Bi$_2$In$_3$Ba$_2$(100) surface (C2/m), slab thickness = 11.5 Å; HSE12s (remark: doubtful: it includes the strain energy of another functional's geometry); surface energy per unit area 0.37 J/m^2
Zr$_4$CO (Pnc2), neutral Zr-site vacancy (next to 1 C and 2 O), supercell size: 24 atoms, reference: pure elements; SevenNet-l3i5 (machine-learned potential); ΔE$_f$ 1.38 eV
GaRhRuTa(100) surface (I-4m2), slab thickness = 10.3 Å; DFT (r2SCAN); average distance from each atom to its closest neighbor 2.626 Å; separation of the film's two opposite outermost atomic planes 8.618 Å; separation of the closest pair of atoms 2.577 Å
Al$_4$Cu$_3$Ru (P4/mmm), neutral Cu-site vacancy (site 2 of 3), supercell size: 32 atoms, reference: pure elements; hybrid DFT (HSE06) (remark: doubtful: it includes the strain energy of another functional's geometry); ΔE$_f$ 0.30 eV
TiZr$_2$N(100) surface (Immm), slab thickness = 8.2 Å; DFT (r2SCAN); surface energy per unit area 2.38 J/m^2
AlWMo$_4$ (C2/m); r2SCAN-L; calculated electronic band gap 0.00 eV
NiPt$_3$O$_8$ (R-3m), 2D sheet, 2 monolayers; HISS; calculated smallest direct gap 2.646 eV; hole conductivity effective mass (directional harmonic mean) 2.684 m_0
ZnSnSbBi, (11-20)-oriented slab, ~9 Å thick, indexed on the ordered crystal's axes; BEEF-vdW; DOS within ~0.2 eV of E$_F$ 0.143 states/eV per atom
Cu$_5$Rh$_2$(100) surface (C2/c), slab thickness = 11.4 Å; r2SCAN+D3(BJ); DOS within ~0.2 eV of E$_F$ 1.016 states/eV per atom
ZrPt3Se5Te3 (P3m1), Br substituting for Se (site 5 of 5), 1 in 15; r2SCAN+rVV10; DOS within ~0.4 eV of E$_F$ 0.354 states/eV per atom
Bi$_4$Cd$_3$SrK$_4$ (I-42m); PET-OMAD-S (machine-learned potential); polycrystalline shear wave velocity 1.243 km/s; Debye characteristic temperature from elastic data 125.7 K
Ba$_3$Si$_2$As$_4$ (C2/c), Pb dopant on an As site (next to 2 Si), substituted fraction x = 1/16; MVS; total magnetic moment per cell 1.083 Bohr magnetons; maximum site-projected spin moment 0.314 Bohr magnetons
GaAl3Sb4 (Amm2), neutral Sb interstitial, 32-atom cell, from the pure elements; PET-OMAD-S (machine-learned potential); ΔE$_f$ 2.27 eV
Ni$_3$Pt$_4$W$_2$(100) surface (C2/m), slab thickness = 8.1 Å; DFT-PBEsol; work function φ 4.39 eV
Mn$_4$GeS$_8$ (R-3m); PBEsol+DMFT; largest long-lived d-shell local moment in the paramagnetic state 4.106 Bohr magnetons; maximum short-time (τ = 0) d-shell moment 4.198 Bohr magnetons
La8Bi3Te4Se (R-3m), neutral Se-on-Te antisite (site 1 of 2), 32-atom cell, from the pure elements; hybrid DFT (HSE06) (remark: doubtful: it includes the strain energy of another functional's geometry); ΔE$_f$ -0.24 eV